At the HSE06 ΔSCF on r2SCAN geometries level, a Zn atom (neighbours O at 1.98 and 2.10 Å; H at 1.56 Å; nearest metal Zn at 2.71 Å; 1.56 Å from the defect) at an O vacancy with one H 2.6 Å away (charge -1; as H on metal; the missing O was bonded to 4 Zn; the metals nearest to the vacant site are Zn at 1.5 Å, Zn at 1.6 Å, Zn at 1.8 Å, Zn at 2.1 Å and Zn at 3.5 Å) in amorphous Ga-Zn oxide (Ga:Zn = 1:2) (remark: not checked against measurements; a learned potential made the glass; metals trap two of the electrons, and in HSE06 such forms are almost never as stable as charge +1; without the cell's charged background, about 0.2 eV higher per unit of positive charge) shows a core-level Zn 2p binding-energy shift (relative to its element's mean in the defect-free film) of 0.01 eV.
At the HSE06-D3(BJ)//r2SCAN+rVV10 level, the etch step HCl(g) → Cl (on 1 Hf) + H (on 1 O), with the surface's Hf-F and Hf-F formed, and O-Hf and Hf-F parted (HCl splitting its H-Cl bond, starting over Hf and O) on fluorinated monoclinic HfO2(-111), with 18.3 F per nm² (1.31 nm² cell) (remark: not checked against measurements; a higher saddle may lie on the way; the saddle covers only a later part of the step; the surface is metastable, as it has a lower form) shows an activation barrier (from the adsorbed state) of 1.12 eV, a transition-state energy (relative to the separated reactants) of 0.69 eV and an overall barrier (largest rise from any state to a later one) of 1.12 eV.
According to r2SCAN+rVV10, a surface O atom (bonded to 3 Zr, and to Zr of the adsorbate; 0.4 Å below the adsorbate-free surface's top heavy atom) beside intact adsorbed Zr(NEtMe)4 on clean monoclinic ZrO2(-111) surface (coverage 0.75 per nm²) has a shortest bond length O-Zr of 2.19 Å, a longest bond length O-Zr of 2.35 Å and a bond length O-Zr (to the adsorbate) of 2.42 Å.
At the r2SCAN+rVV10//rev-vdW-DF2 level, SiH3SiH2SiH2 on the Si-terminated (111) surface of NiSi2 precovered with 8.7 Cl/nm² (1.15 nm² cell) (remark: the same calculation in rev-vdW-DF2 missed its lab check on clean surfaces; the surface itself rearranges; the layer rearranges into a higher form than its reference, and a lower one may exist; an adsorbed state may be short-lived) shows a change in adsorption energy from the clean surface (positive if weaker) of 1.52 eV.
At the HSE06 on r2SCAN+rVV10 geometries level, antipolar orthorhombic Pbca Hf0.5Zr0.5O2 with a strontium cation fraction of 3.12% and a compensating oxygen-vacancy concentration of 1.56% of O sites (clamped to the polar phase's (001) plane at -1% biaxial strain, in its own lowest orientation, one quasi-random Zr16Hf15SrO63 cell) (remark: not checked against measurements) shows an energy relative to the polar Pca21 film of -17.1 meV per formula unit.
According to harmonic transition-state theory on rev-vdW-DF2, CCHCHCHCC* → CHCHCHC* + C2* on the Si-terminated TiSi(210) surface (b < c < a) (remark: this method missed its lab check on barriers; a much lower path may exist) has a log10 of the forward rate constant in s⁻¹ (200 °C) of -3.0, a log10 of the forward rate constant in s⁻¹ (300 °C) of -0.2, a log10 of the forward rate constant in s⁻¹ (400 °C) of 1.8 and a log10 of the backward rate constant in s⁻¹ (300 °C, per site at unit coverages) of -0.2.
At the PBEsol (partly with r2SCAN force constants) + T-matrix level, the point defect Be_Al in α-Al2O3 (R-3c) (charge -1, Be relaxed off the site) (remark: not checked against measurements; the defect's scattering is probably a little low; a charged defect's resonance can depend on the cell's size) shows a lowest resonant phonon-scattering frequency (sharp or broad, from the scattering phase shifts) of 5.9 THz.
According to rev-vdW-DF2, SiH2I2 on Si-terminated IrSi(011) (cell axes b < a < c) pre-covered with 5.1 F/nm² (1.57 nm² cell) (remark: it may split as it lands) has a net Bader charge on the adsorbate of 0.48 e, a work function change on adsorption of -1.02 eV and a highest harmonic wavenumber of the adsorbate of 2240 cm-1.
According to r2SCAN, an O atom (bonded to 4 In; 3.05 Å from the defect) at interstitial H (charge -1; as a hydroxyl; nearest metals Ga at 2.4 Å, In at 2.7 Å, In at 2.7 Å, In at 2.9 Å and In at 3.1 Å) in a-InGaZnO (In:Ga:Zn = 4:1:1) (remark: not checked against measurements; a learned potential made the glass; metals trap two of the electrons, and in HSE06 such forms are almost never as stable as charge +1; includes a lasting rearrangement of the glass; without the cell's charged background, about 0.2 eV higher per unit of positive charge; with the core hole its sign may differ) has an initial-state O 1s binding-energy shift (relative to its element's mean in the defect-free film) of -0.30 eV and an initial-state O 1s binding-energy shift (relative to the same atom without the defect) of -0.40 eV.
At the HSE06 on r2SCAN geometries level, a Zn atom (bonded to 4 O at 1.88 to 2.11 Å) in a-InGaZnO (In:Ga:Zn = 1:2:1) (defect-free, quenched sample 8) (remark: such values missed their lab check; a learned potential made the glass; the sign means little, as η is near 1) shows a quadrupole coupling C_Q of ⁶⁷Zn of 24.3 MHz.
At the r2SCAN on HSE06 geometries level, the Ga_Al-O_N complex in w-AlN (charge 0, spin 1/2, about Cs symmetry, nucleus: N with 3 Al at 1.87 to 1.89 Å and 1 Ga at 1.96 Å, 1.96 Å from the atom with the most spin, mean of 2 alike) (remark: this charge is never the stable one; in a test radical the isotropic part was over 25% off the all-electron value) shows an isotropic ¹⁴N hyperfine coupling a of 26.1 MHz and an axial ¹⁴N hyperfine coupling b (A∥ = a + 2b) of 2.58 MHz.
According to ωB97X-D3(BJ), the transition state of the gas-phase protolysis Mo(CH2CHCH2)Cp(CO)2 + H2O2 → Mo(OOH)Cp(CO)2 + CH3CHCH2 (singlet path) has a Mo-C distance (breaking bond) of 2.43 Å, a Mo-C Mayer bond order (breaking bond) of 0.82, a H-O distance (breaking bond) of 1.22 Å, a H-O Mayer bond order (breaking bond) of 0.41, a Mo-O distance (forming bond) of 2.14 Å and a Mo-O Mayer bond order (forming bond) of 0.43.
According to r2SCAN+rVV10//rev-vdW-DF2, cyclic surface species [CH(SiH3)CHCHCHCH] on the Si termination of Mo5Si3(110) (remark: the same calculation in rev-vdW-DF2 missed its lab check; some starts fell apart, so it may be short-lived) has an adsorption energy (negative if bound) of -1.96 eV and a formation energy (against SiH4(g), CH4(g) and H2(g)) of 4.81 eV.
According to harmonic transition-state theory on optB88-vdW//rev-vdW-DF2, the surface reaction WO2(ad) → WO(ad) + O(ad) on the Si termination of tetragonal WSi2(112) in the presence of preadsorbed Si (16.9 atoms per nm²) (1.24 nm² cell) (remark: the same calculation in rev-vdW-DF2 missed its lab check on clean surfaces' barriers; the surface itself rearranges; the layer rearranges into a lower form than its reference; the layer has a lower arrangement that the search missed) has a log10 of the backward rate constant in s⁻¹ (300 °C, per site at unit coverages) of 3.4.
According to r2SCAN+rVV10, antipolar orthorhombic (Pbca) ZrO2 co-doped with 6.25 cat.% Mg and 12.5 cat.% Nb (stress-free, one quasi-random Zr26Nb4Mg2O64 cell) (remark: not checked against measurements) has an energy relative to the polar Pca21 phase of -7.3 meV per formula unit.
According to RPBE on rescaled PBEsol geometries, the (5 3 -1) surface of Rh (Fm-3m) (unreconstructed, vicinal to (110)) (remark: not checked against measurements) has a work function of 4.5 eV.
At the PBEsol level, the band of the rock of CH3 bonded to Si (mixed with the Si-N stretch of NH2 bonded to Si; the highest in wavenumber of 3 such; 3 modes per cell) at the reacting site after the step N-H* + SiMe3Cl → N-SiMe3* + HCl on β-Si3N4(0001) with surface densities of 6.0 nm⁻² for NH2 and 6.0 nm⁻² for NH (1.5 nm² cell) (remark: not checked against measurements; the product may have lower forms; rough, from few k-points) shows an infrared intensity (per cell, summed over both in-plane directions) of 310 km/mol.
At the HSE06 ΔSCF level, an O atom (bonded to 1 Al at 1.86 Å and 2 Zr at 2.09 to 2.14 Å; 0.3 Å from the defect's centre; 0.1 Å into the amorphous ZrO2 from the interface) at an O vacancy (charge +2; 0.1 Å into the amorphous Al2O3 from the interface) in a stack of amorphous ZrO2 on amorphous Al2O3 (remark: atoms' shifts narrowly missed their lab check; one small model of the interface; includes a wider rearrangement of the stack; atoms move off their sites; the defect has rebonded away from its first site) shows a core-level O 1s binding-energy shift (relative to the mean line inside the amorphous ZrO2 without the defect) of 1.03 eV.
According to PBE0-D3(BJ)//ωB97X-D3(BJ), the gas-phase formation of Hf(CH3CH2O)Cl3 and HCl from HfCl4 and CH3CH2OH by protonolysis (remark: the same calculation in ωB97M-V missed its lab check on transition metals' reaction enthalpies) has a reaction enthalpy at 298 K of -4.3 kJ/mol.
According to PBEsol on HSE06 geometries, the point defect Si_P in ZB InP (charge 0, spin 1/2, about Cs symmetry, nucleus: In with 1 Si at 2.55 Å and 3 P at 2.57 Å, 2.55 Å from the atom with the most spin) (remark: sensitive to the k-mesh; rough, as it's sensitive to the k-mesh; the isotropic part lacks core polarization) has an isotropic ¹¹⁵In hyperfine coupling a of -43.5 MHz and an axial ¹¹⁵In hyperfine coupling b (A∥ = a + 2b) of -1.00 MHz.
According to r2SCAN, a Zn atom (bonded to 4 O; 3.05 Å from the defect) at interstitial H (charge +1; as a hydroxyl; nearest metals Zn at 2.4 Å, Zn at 2.4 Å, Zn at 2.5 Å, Zn at 2.8 Å and Zn at 2.8 Å) in amorphous indium zinc oxide with an atomic In:Zn ratio of 1:5 (remark: not checked against measurements; a learned potential made the glass; without the cell's charged background, about 0.2 eV higher per unit of positive charge; with the core hole its sign may differ) has an initial-state Zn 1s binding-energy shift (relative to its element's mean in the defect-free film) of 0.19 eV and an initial-state Zn 1s binding-energy shift (relative to the same atom without the defect) of 0.06 eV.
At the r2SCAN molecular dynamics level, the recoil ejection of Al from the surface of initially bare Al(110), then modified (added O: 1.1 per nm²) (kick along the outward normal to the Al atom, which has 6 Al-Al and 1 Al-O bonds to the surface and lies 0.43 Å below the highest atom, 0.90 nm² cell at 0 K) (remark: this method missed its lab check on differences between elements' cohesive energies) shows a threshold recoil energy of 5.37 eV and a ratio of the threshold recoil energy to the frozen-atom removal energy of 1.16.
According to PW6B95-D3(BJ)//ωB97X-D3(BJ), an intermediate of the gas-phase abstraction MoI4 + CH3 → MoI3 + CH3I (quartet, with both the old and the new bonds, off the path) (remark: not checked against measurements) has an enthalpy at 298 K relative to the separated reactants of -49.1 kJ/mol.
At the r2SCAN-D4//ωB97X-D3(BJ) level, the gas-phase ligand exchange Hf(N(CH3)2)4 + Zn(C2H5)2 → Hf(N(CH3)2)3(C2H5) + Zn(N(CH3)2)(C2H5) (remark: not checked against measurements) shows a reaction enthalpy at 298 K of 68.7 kJ/mol.